DFT results

crystal, space group, case, method, remark, result
Ta2O5 glass, -, "reaction Ta-O + NH3 → Ta-NH2 + H-O of one molecule with one Ta-O bond, one representative site, d(Ta–O) = 2.02 Å, ∠Ta–O–Ta = 167°, attacked Ta bound to 6 O, leaving O to 2 Ta", r²SCAN on r²SCAN+rVV10 geometries, the same calculation in r2SCAN+rVV10 missed its lab check on reaction energies; a learned potential made the glass; other bonds change too; the search is unsure in glasses with a metal; the attacked bond doesn't fully break, ΔEr with respect to the isolated gas molecule and the empty glass host (exothermic if < 0) 1.10 eV
(2×1)-reconstructed Si0.5Ge0.5(100) with each dimer atom capped by one H, -, "reaction Ge-H* + BuSH → Ge-SBu* + H2 (BuSH = butanethiol), 1.22 nm² periodic slab model", r²SCAN+rVV10, not checked against measurements; one random arrangement of the alloy, energy of the adsorbed products relative to the separated reactants -0.59 eV; ΔEr for non-interacting reactants going to non-interacting products -0.57 eV; ΔE_des (gaseous product) 0.02 eV
isolated Co adatom on Mo(110) under 1.5% biaxial compressive strain, -, -, PBEsol, the same calculation in r2SCAN+rVV10 missed its lab check on metal adatoms; functionals disagree on its spin, "Ead, free-atom reference (negative for exothermic adsorption) -5.233 eV"
reaction Rh(acac)(CO)2* → Rh(CH3C(O)CHC(CH2)O)(CO)2* + H* on Rh(211), -, acac: acetylacetonate, optB88-vdW//rev-vdW-DF2, the same calculation in rev-vdW-DF2 missed its lab check, "ETS − EIS, with the adsorbed reactant as initial state 0.67 eV; transition-state energy referenced to the vapor-phase reactant -3.40 eV"
palladium diantimonide (PdSb2), "Pa-3, cubic", DFT-r2SCAN optimised crystal structure, HSE06, -, average carrier speed at the Fermi level 5.85 ×10⁵ m/s
gaseous Ti(OEt)4, -, name: tetraethoxotitanium, B2GP-PLYP-D3(BJ)//ωB97X-D3(BJ), not checked against measurements, first vertical ionization energy 9.57 eV; adiabatic ionization energy 8.59 eV; adiabatic electron affinity Eea 0.21 eV; vertical electron detachment energy of the anion 0.98 eV
aqueous acid attack by H3O⁺ on cluster-modeled SiBN (B(OH)2-NHSiH3) with hydrolytic B-N bond rupture, -, "extra explicit waters: 3, etchant: 1 M, mechanism: associative", ωB97M-V/C-PCM//B3LYP-D4, this method missed its lab check, "free energy of the pre-reaction complex with respect to the isolated reactants at 25 °C 38.2 kJ mol⁻¹; G_rel of the 1st TS (forming B–O bond, 25 °C, zero at separated reactants) 41.8 kJ mol⁻¹; ΔG of the first intermediate (adduct) vs. separated reactants at 25 °C 23.8 kJ mol⁻¹; Gibbs energy ΔG of the 2nd intermediate (addition complex) relative to the infinitely separated reactants at 25 °C 33.7 kJ mol⁻¹; ΔG(separated reactants → B-N cleavage TS3) at 25 °C 48.4 kJ mol⁻¹; ΔGPC relative to isolated reactants (T = 25 °C) -22.9 kJ mol⁻¹"
bare Cu(111), -, "reaction Hf(NMe2)4 → Hf(NMe2)3* + NMe2* (Hf(NMe2)4 = tetrakis(dimethylamido)hafnium) at a full inhibitor layer of butanethiol (bound by BuSH → C4H9S* + ½ H2; 6.1 per nm²), less one molecule per cell,, 1.48 nm² cell, gas at 10 Pa", transition-state theory on rev-vdW-DF2//r²SCAN+rVV10, "not checked against measurements; a surface atom is drawn up, over an unknown barrier; from a constrained structure, not a true saddle; its electronic state is in doubt; with estimated vibrations", "lg(k/s⁻¹) for the reaction starting from the adsorbed state, 250 °C -31.0"
gas-phase dissociation In(dmp)⁺ → In + dmp⁺ (rearranged), -, dmp: 3-dimethylaminopropyl, ωB97M-V//ωB97X-D3(BJ), not checked against measurements, 0 K dissociation energy 1.06 eV
amorphous 4:1:1 indium-gallium-zinc oxide, -, "O atom (neighbours In at 2.08 Å (which has 5 O), In at 2.16 Å (6 O), In at 2.17 Å (6 O), In at 2.50 Å (6 O)), defect-free quenched configuration #2, spectral broadening 1 eV, measured ZnO peak used as the energy calibration standard", r²SCAN with half a core hole, such values missed their lab check; a learned potential made the glass, "oxygen K-edge XAS onset (0.25 Mb cross-section threshold) 531.18 eV; O K-edge XAS intensity-weighted average energy (IWAE, 528–548 eV) 538.33 eV; E_peak (O K-edge XAS, peak 1 of 2) 533.4 eV; O K-edge XAS peak position (peak 2 of 2) 539.0 eV"
wurtzite Al0.67Sc0.33N(0001) thin-film capacitor with its top and bottom Al(111) electrodes shorted together, -, "8 cation planes thick, ordered alloy with zigzag chains of the rarer cation, fcc Al strained to fit the film, abrupt single-domain model, with 1/3 N added for each outermost cation at its top interface, polarized away from the top interface", PBEsol on r²SCAN+rVV10 geometries, not checked against measurements; an electrode reconstructed, "through-thickness electric field in the film (positive along P, negative against it) 1.5 MV/cm"
two-Si-backed N dangling-bond trap near Si3N4 on polar-face Al0.25Ga0.75N, -, "3.3 Å into the amorphous Si3N4 from interface 1, the metal face, (0001), of Al0.25Ga0.75N against Si3N4, Fermi level at the VBM of Al0.25Ga0.75N, against H2 molecules", HISS, one site in one model; the defect moves or rebonds away from this site; not checked against measurements, "defect formation energy at charge -1, measured from the H-passivated configuration of the site 3.88 eV"
"intermediate in the aqueous cleavage of the Ge-Si bond of GeH-Si at a corner of a ten-atom cage cut from silicon and capped with H, as on a (111) face, with Si elsewhere (a cluster model of SiGe) by OH⁻", -, "3 further explicit waters, etchant at 1 mol/L, direct path with no adduct; at this point: with the bond broken and a new group on the center", B3LYP-D4/C-PCM, -, internuclear distance of the scissile Ge–Si bond to the leaving group 3.963 Å; germanium–oxygen distance in the new bond 1.853 Å; ∠(new ligand–central atom–leaving group) 56 °
wurtzite AlN(0001) thin-film capacitor with its top and bottom Pd(110) electrodes shorted together, -, "8-cation-layer film, fcc Pd electrodes strained to the film's lattice, monodomain, sharp interfaces", TASK on r²SCAN+rVV10 geometries, the same calculation in HSE06 missed its lab check, Schottky barrier for electrons ΦBn (P away from the contact) 4.76 eV; electron barrier height for polarization directed toward the interface 3.78 eV; hole Schottky barrier height with polarization pointing away from the interface 1.23 eV; Φp (P pointing toward the interface) 2.20 eV
"cluster of 4 rhodium atoms on a silanized, (101)-oriented α-cristobalite SiO2 substrate with 2.4 trimethylsilyloxy and 2.4 OH groups per square nanometre", -, "lowest-energy structure found, unreacted with the surface", rev-vdW-DF2, the same calculation in r2SCAN+rVV10 missed its lab check; may include a change of the surface itself; an atom lies within the surface; rests on an intact structure that is metastable against reacting with the surface, formation energy per atom relative to the bulk metal 2.84 eV; binding energy per atom relative to free atoms (positive = bound) 3.28 eV; splitting energy into 2-atom + 2-atom adsorbed clusters 2.92 eV
the gas-phase reaction HfCp2(OtBu)2 → HfCp2(OtBu) + OtBu, -, -, a collision-limit estimate on ωB97M(2)//PBE0-D3(BJ), not checked against measurements, "log10 k∞ (s⁻¹), upper bound, 200 °C -26.6; log10 k∞ (s⁻¹), upper bound, 300 °C -18.3; log10 k∞ (s⁻¹), upper bound, 400 °C -12.5"
lanthanum(III) oxide (La2O3), "P-3m1, trigonal", "cleavage along the (0001) plane, A-type structure, cut between atomic planes 1.79 Å apart, with O outermost on both sides", r2SCAN, -, rigid-body separation energy E_sep at a crack opening of 1.4 Å 1.321 J/m²; rigid-body separation energy E_sep at a crack opening of 1.9 Å 1.489 J/m²; rigid-body separation energy E_sep at a crack opening of 2.6 Å 1.583 J/m²; rigid-body separation energy E_sep at a crack opening of 3.6 Å 1.617 J/m²; decohesion energy for complete rigid separation 1.623 J/m²
SiHCl + I channel of gas-phase SiHClI dissociation, -, -, PBE0-D3(BJ)//ωB97X-D3(BJ), not checked against measurements, ΔE_diss(0 K) 2.15 eV
aqueous [RuF3(OH)(H2O)2]⁻, -, "octahedral, doublet", ωB97M-V/SMD//B3LYP-D4 with 12 explicit outer waters, -, sum of IAO charges on the outer-shell water molecules -0.19 e
hydroxylated α-Al2O3(0001) surface with 15.3 bridging OH groups per nm², -, "C atom (in C2H6In; bonded to 3 H and In; one of 2 alike) of the adsorbed product of the step O-H* + InMe3 → O-InMe2* + CH4, coverage 0.73 × 10¹⁴ cm⁻²", HSE06 ΔSCF on r²SCAN+rVV10 geometries, not checked against measurements; the product may have lower forms, ΔBE(C 1s) vs. C bonded to 3 H and In in InMe3(g) -1.17 eV
clean (0001) surface of ruthenium, -, "reaction Ru(EtCp)2 → C14H17Ru* + H* (by C-H scission; Ru(EtCp)2 = bis(ethylcyclopentadienyl)ruthenium) at a full inhibitor layer of butanethiol (bound by BuSH → C4H9S* + ½ H2; 5.7 per nm²), less one molecule per cell,, 1.57 nm² periodic slab model", rev-vdW-DF2//r²SCAN+rVV10, not checked against measurements; an unconfirmed saddle, "transition-state energy referenced to the reactants at infinite separation 0.61 eV; activation energy Ea referenced to the adsorbed state 1.22 eV; shift of the transition-state energy by the inhibitor, inhibited less uninhibited surface, each at its best site 2.45 eV"
"second transition state in the aqueous cleavage of the Zn-O bond of Zn(OH)(H2O)2-OSn(OH)3 (a cluster model of an oxide of In, Ga, Zn or Sn, such as IGZO or ITO) by HF2⁻", -, "3 further explicit waters, etchant at 1 mol/L, a path on which the metal first binds the new group; at this point: Zn-F forms", ωB97M-V/SMD//B3LYP-D4, -, Zn(central)–O(leaving) Wiberg index 0.17; IAO net charge q(Zn) of the central atom 1.58 e; IAO charge on the leaving O -0.99 e; Wiberg index for the partially formed Zn-F bond 0.04
amorphous In-Ga-Zn oxide (In:Ga:Zn = 4:2:3), -, "O atom (bonded to 1 In and 3 Zn at 1.97 to 2.14 Å), defect-free, quenched sample 6", LAK on r²SCAN geometries, such values missed their lab check; a learned potential made the glass, C_Q(¹⁷O) 2.39 MHz
amorphous InGaZnO4 (cooled at 3 K/ps), -, "O atom (bonded to 2 In, 1 Ga and 1 Zn; 3.12 Å from the defect) at an O vacancy holding one H (charge +1; as H on metal; the missing O was bonded to 2 In and 1 Ga; nearest metals Ga at 1.9 Å, In at 2.0 Å, In at 2.4 Å, Ga at 3.3 Å and Zn at 3.4 Å)", HSE06 on r²SCAN geometries, such values missed their lab check; a learned potential made the glass, C_Q(¹⁷O) 2.17 MHz
adsorbed Al(N(CH3)2)F on CoAl(110) with mixed Al/Co termination, -, -, rev-vdW-DF2, -, minimum bond length from adsorbed-species aluminum to surface cobalt 2.45 Å; shortest Al(adsorbate)–Al(surface) bond length 2.66 Å; minimum bond length from adsorbed-species nitrogen to surface aluminum 2.07 Å; internal Al-N bond length of the adsorbate 1.93 Å; internal C-N bond length of the adsorbate 1.48 Å; internal Al-F bond length of the adsorbate 1.68 Å
ReAl6, "Cmcm, orthorhombic", "single Al self-diffusion hop by the vacancy mechanism, Al(8g) → equivalent site, jump length 2.74 Å, fractional displacement (-0.36, 0, 0)", r2SCAN, not checked against measurements, activation barrier for the jump 0.68 eV
diamond-cubic germanium, "Fd-3m, cubic", "Se_Ge center, total spin moment of 0 μB in the +2 charge state and 1 μB in the +1 charge state", DD-r²SCAN, "such barriers missed their lab check, and real ones can be far lower", "Marcus activation energy for electron capture by the defect in charge state +2 2.38 eV; hole capture barrier Eb (classical, CCD, initial charge state q = +1) 0.29 eV; hole capture barrier from Marcus theory (initial charge state +1) 0.32 eV"
gaseous Zr(NEt2)(OMe)3, -, -, PBE0-D3(BJ), -, d_Zr-N (central atom-ligand bond) 2.046 Å; shortest Zr–O bond distance between the central atom and a ligand 1.922 Å; longest Zr–O coordination distance at the Zr center 1.933 Å; IAO net atomic charge on the central zirconium atom 1.54 e; QTAIM charge on the central Zr 2.58 e
scission of chemisorbed CH3NH2 into adsorbed CH3 and adsorbed NH2 on CsCl-type RuSi(110) with Ru/Si termination, -, -, r²SCAN+rVV10//rev-vdW-DF2, not checked against measurements, energy of reaction with all species adsorbed separately 0.48 eV
free-standing (010) slab of polar orthorhombic (Pca21) HfO2 with 6 cation layers, -, "polar axis [001], NH occupying surface O sites at a coverage of 1 per 26 Å² on each face", one-shot HSE06 on r²SCAN+rVV10 orbitals and geometries, not checked against measurements; sensitive to the arrangement of H, "change in ionization potential relative to the bare film (from the bulk VBM, averaged over both surfaces) -0.84 eV"
"CaTiO3 (perovskite, 8 f.u. cell, 1 Zr in place of Ti)", -, "stress-free, space group P1, pseudocubic axes a ≤ b ≤ c, single domain at 0 K and fixed strain", LDA, "the same calculation in r2SCAN+rVV10 missed its lab check; the cell is polar, so this may be a frozen ferroelectric's response; r2SCAN+rVV10 overestimates undoped CaTiO3's permittivity", "a-axis large-signal dielectric constant κ for a ±1 MV/cm field swing 147; field-induced polarization along a at 1 MV/cm (stiffer sense) 12.39 μC/cm²; dielectric energy density under 1 MV/cm applied in the less polarizable sense along a 5.15 J/cm³; change in a-axis polarization from 0 to 1 MV/cm for the field polarity with the larger response 13.46 μC/cm²; Wst (1 MV/cm, E ∥ a, softer sense) 5.12 J/cm³"
β-silicon nitride, "P63/m, hexagonal", "Mg_Si center, total spin moment of 2 μB in the 0 charge state and 1 μB in the -1 charge state", DD-r²SCAN, from an extrapolated curve; such values missed their lab check, "ΔE_rel at q = 0, initial geometry q = -1 0.73 eV; mean number of phonons emitted (Huang–Rhys factor) on relaxing in charge state 0 from the charge -1 geometry 9.9"